First-principles data

Compound  Case  Theory  Remark  Nonlocal dispersion contribution to the adsorption energy [eV]
GaMe3 adsorbed on fluorinated rutile GeO2(110), with 5.6 terminal F and 5.6 bridging F per nm²  not dissociated, surface concentration 0.93E14 cm-2  r2SCAN+rVV10  the gap nearly closes, so it's sensitive to the cell and method  -0.32